DFT results

formula  system  theory  remark  ¹⁷O C_Q [MHz]
InGaZnO4 in the amorphous phase  O atom (bonded to 1 In, 1 Ga and 1 Zn; 2.74 Å from the defect) at an O vacancy holding one H (charge -1; as H on metal; the missing O was bonded to 1 In, 1 Ga and 1 Zn; nearest metals In at 1.9 Å, Ga at 2.1 Å, Zn at 2.1 Å, Ga at 2.8 Å and Ga at 3.2 Å)  LAK on r2SCAN geometries  such values missed their lab check; a learned potential made the glass; it may ionize in a larger cell; metals trap two of the electrons, and in HSE06 such forms are almost never as stable as charge +1  4.13